DFT results

HSE06 predicts that Cd₂Zn₂Se₃Te (space group #5) ((001) biaxial strain, ε = -0.5%) has a volume per atom of 27.2 Å³/atom.
r2SCAN gives In₅N₄P (space group #160) a volume per atom of 17.4 Å³/atom.